When the band of the B-O stretch of O bonded to B and Si (mixed with the symmetric B-O stretch of OH bonded to B; one mode per cell) at the reacting site before the step B-O-H* + HfCl4 → B-O-HfCl3* + HCl (earlier: BCl3 binds at O-H and loses Cl as HCl, then H2O replaces the grafted group's Cl with OH, releasing HCl (twice)) on α-cristobalite SiO2(101) with 4.9 single silanols per nm² (1.6 nm² cell) is calculated with r²SCAN+rVV10 (remark: not checked against measurements), the IR band intensity per simulation cell (electric field along the surface normal) is 240 km/mol.